monoclinic AuPd3Sr6 in P2_1/m, monoclinic
functional: r²SCAN
Bader partial charge averaged over Sr sites: 1.16 e
Bader partial charge averaged over Pd sites: -1.78 e
Bader partial charge averaged over Au sites: -1.64 e

tetragonal BeMgS2 in I-42d, tetragonal
functional: r²SCAN
effective hole mass parallel to the ab plane: 1.1 mₑ
hole mass parallel to the c-axis: 1.0 mₑ

monoclinic Sn2Au3Ti4 in C2/m, monoclinic
functional: r²SCAN
N(EF) with SOC: 0.34 per eV per atom

Fr3VOF5 in I4mm
functional: r2SCAN+U
absolute difference between majority- and minority-spin VBM energies: 2.36 eV
E_CBM(opposite spin) − E_CBM: 0.74 eV

orthorhombic Ga2InBaGe in Imm2, orthorhombic
functional: r²SCAN
bulk modulus B0: 50 GPa

Li4Cu3AcF12 in Im-3
functional: r2SCAN+U
N(EF) with SOC: 0.76 per eV per atom

OsBrCl4 in P-1
functional: r2SCAN+rVV10
E_f: -0.58 eV per atom

trigonal VSnTlCl6 in P312, trigonal
functional: r2SCAN+U+rVV10
absolute difference between majority- and minority-spin VBM energies: 0.48 eV
E_CBM(opposite spin) − E_CBM: 1.49 eV

PtAu2Zn8 in C2/m
functional: r²SCAN
atomic volume: 15.5 Å^3/atom

triclinic WFeZn2O6 in P1, triclinic
functional: r2SCAN+U
bulk modulus B0: 157 GPa

cubic Ba4GeAs4 in P-43n, cubic
functional: r2SCAN+rVV10
E_f: -1.21 eV per atom

tetragonal PaLi2Cl6 in P4_2/mnm, tetragonal
functional: r²SCAN
absolute difference between majority- and minority-spin VBM energies: 2.64 eV
E_CBM(opposite spin) − E_CBM: 0.33 eV

monoclinic AlMnTe4 in P2/m, monoclinic
functional: r2SCAN+rVV10
atomic volume: 27.3 Å^3/atom

tetragonal PdLaGeSi2 in I4mm, tetragonal
functional: r²SCAN
Ge 4s electron count per atom (filled states): 1.3
centroid of the occupied Ge 4s PDOS (EF = 0): -9.04 eV
Ge 4p electron count per atom (filled states): 2.8
centroid of the occupied Ge 4p PDOS (EF = 0): -3.82 eV
Si 3p electron count per atom (filled states): 2.6
centroid of the occupied Si 3p PDOS (EF = 0): -3.83 eV

V3Cl8 in C2/m
functional: r2SCAN+U+rVV10
electron band mass: 7.10 mₑ

orthorhombic MnNbP2 in Pnma, orthorhombic
functional: r²SCAN
remark: metallic, and in good metals electrons carry most of the heat
ratio of bulk modulus to shear modulus: 1.42
longitudinal elastic wave velocity (vl): 6.66 km s⁻¹
shear-wave speed cs: 4.01 km s⁻¹
average acoustic velocity: 4.44 km s⁻¹
Debye temperature θD: 540 K
minimum lattice contribution to the thermal conductivity: 1.4 W m-1 K-1

monoclinic ordered CaAuIn1.5Ga0.5 in Cm, monoclinic
functional: r²SCAN
stiffness matrix element C44: 53.2 GPa
stiffness matrix element C55: 42.0 GPa
stiffness matrix element C66: 28.0 GPa
stiffness matrix element C15: -0.9 GPa
stiffness matrix element C25: 3.3 GPa
stiffness matrix element C35: 2.0 GPa

tetragonal FeTa8 in I4/mmm, tetragonal
functional: r²SCAN
plasma frequency ωp: 4.64 eV
√⟨v_F²⟩: 3.69 ×10⁵ m/s
bulk resistivity × electron mean free path: 9.20 ×10⁻¹⁶ Ω m²
smallest intraband plasma frequency: 3.45 eV
largest intraband plasma frequency: 6.39 eV
resistivity × MFP along the best axis: 4.82 ×10⁻¹⁶ Ω m²

Nb5Mo4Pt in P4/mmm
functional: r²SCAN
CIE 1976 lightness: 82
CIELAB a*: 2
CIELAB b* (+ yellow, − blue): 4
CIELAB chroma C*: 5

triclinic AgTe2F9 in P-1, triclinic
functional: r²SCAN
electron band mass: 7.50 mₑ

Pd2AuZn9 in P4/mmm
functional: r²SCAN
Pd 4d electron count per atom (filled states): 9.6
centroid of the occupied Pd 4d PDOS (EF = 0): -3.64 eV
Au 5d electron count per atom (filled states): 9.8
centroid of the occupied Au 5d PDOS (EF = 0): -5.55 eV
Zn 3d electron count per atom (filled states): 10
centroid of the occupied Zn 3d PDOS (EF = 0): -7.91 eV

TbZn2PN4 in I-42m
functional: r²SCAN
remark: 4f levels left out
convex hull distance ΔE_hull: 0.0 meV per atom
ρ: 6.94 g/cm3

orthorhombic zinc metatitanate in Cmc2_1, orthorhombic
functional: r²SCAN
bulk modulus B0: 167 GPa

rhombohedral Sn6AuAg in R-3, rhombohedral
functional: r²SCAN
N_4d(EF) of Ag in states/(eV·Ag atom): 0.049
N_5d(EF) of Au in states/(eV·Au atom): 0.079
N_5s(EF) of Sn in states/(eV·Sn atom): 0.088
N_5p(EF) of Sn in states/(eV·Sn atom): 0.43

monoclinic VBa2F8 in C2/m, monoclinic
functional: r2SCAN+U
magnetization: 0.069 T

orthorhombic La3N2Cl3 in Cmcm, orthorhombic
functional: r2SCAN+rVV10
average Bader volume of La: 20.9 Å³
average Bader volume of N: 15.8 Å³
average Bader volume of Cl: 27.9 Å³

trigonal Pt2ScLaSi2 in P-3m1, trigonal
functional: r²SCAN
product of resistivity and electron mean free path along the least favourable axis: 19.6 ×10⁻¹⁶ Ω m²

orthorhombic ZrCu2BaSe4 in I222, orthorhombic
functional: r2SCAN+rVV10
ρ: 5.27 g/cm3

tetragonal AlNb5Sb2 in I4/mcm, tetragonal
functional: r²SCAN
atomic volume: 18.4 Å^3/atom

V5O12 in P21/c
functional: r2SCAN+U
Bader partial charge averaged over V sites: 2.34 e
Bader partial charge averaged over O sites: -0.98 e

Ba2YF7 in P21/c
functional: r²SCAN
hole effective mass at 7° from the c* axis: 23 mₑ

tetragonal CuK3F7 in P4/mbm, tetragonal
functional: HSE
calculated VBM–CBM gap: 0.65 eV